AlVO₄ (space group Cmcm) by r²SCAN -> theoretical smallest direct gap 3.536 eV
Ge2N2O (space group Cmc21) by revPBE0 -> theoretical smallest direct gap 5.370 eV
LuIn₄GaN₆ (space group C2/m) by RS-DDH -> theoretical smallest direct gap 0.944 eV
rocksaline MgMoN₂, (11-20) biaxial strain, ε = +1.6% by HSE -> theoretical smallest direct gap 2.326 eV